Calculated properties

According to HSE06, CaMn3O6 (space group R3) has a highest spin magnetic moment among all atomic sites of 4.266 μ_B.

At the TM level, CrSi2-type tantalum digermanide (under 15 GPa pressure) shows a density of electronic states g(E) within roughly 0.2 eV on either side of the Fermi level of 0.364 states/eV per atom.

According to HSE06, HfRuTe (space group F-43m) has a computed band gap of 0.8 eV.

At the r2SCAN level, CuNiSb2Sr2 (space group P-6m2) (ε_biax = +1.2% in the (0001) plane) shows an a of 4.459 angstrom, a lattice constant c of 9.113 angstrom, a mass density of 5.726 g cm⁻³, a mean distance to the closest neighbouring atom of 2.852 angstrom, a shortest bond length from Cu to its first coordination sphere of 2.574 angstrom and a distance from copper to the furthest atom in its first coordination sphere of 2.574 angstrom.